Task: estimate the HSE06 result for BeLi4O4 (space group Cmcm).
Answer: net spin moment 0.0 μB/atom

Task: estimate the r2SCAN+rVV10 result for I6YZr (space group R32).
Answer: net spin moment 0.0 μB/atom

Task: estimate the r2SCAN+U result for GaLiMn2O6 (space group R3).
Answer: net spin moment 0.6 μB/atom

Task: estimate the r2SCAN+rVV10 result for S5Sc3UZr (space group R3m) (remark: the magnetic order is undecided).
Answer: net spin moment 0.3 μB/atom

Q: What does r2SCAN+U give for ZnCoSi2O6 (space group C2/c)?
A: The net spin moment is 0.0 μB/atom.

Task: estimate the r²SCAN result for Ge2Sr (space group P4_2/mmc).
Answer: net spin moment 0.0 μB/atom

Q: What does r2SCAN+rVV10 give for YTeI (space group Pmmn)?
A: The net spin moment is 0.0 μB/atom.

Q: What does GGA-PBE give for Ti2OsPd (space group P4/mmm)?
A: The net spin moment is 0.0 μB/atom.

Q: What does r²SCAN give for Pd3Zn2Al (space group P4/mmm)?
A: The net spin moment is 0.0 μB/atom.

Q: What does GGA-PBE give for Ga2Mo4Ni3 (space group I4/mmm)?
A: The net spin moment is 0.0 μB/atom.

Q: What does r²SCAN give for Ag2AlF6Na (space group R-3)?
A: The net spin moment is 0.0 μB/atom.

Task: estimate the r2SCAN+rVV10 result for wurtz-stannite Ag2GeHgS4 (space group Pmn2_1).
Answer: net spin moment 0.0 μB/atom

Q: What does r²SCAN give for CsF3Y (space group Pm-3m)?
A: The net spin moment is 0.2 μB/atom.

Task: estimate the r²SCAN result for B2NbO6Rb (space group Pmn2_1).
Answer: net spin moment 0.0 μB/atom

Task: estimate the r2SCAN+rVV10 result for NaSbSeTe (space group P2_12_12_1).
Answer: net spin moment 0.0 μB/atom

Q: What does r²SCAN give for BiMn2Sb (space group P-3m1)?
A: The net spin moment is 1.9 μB/atom.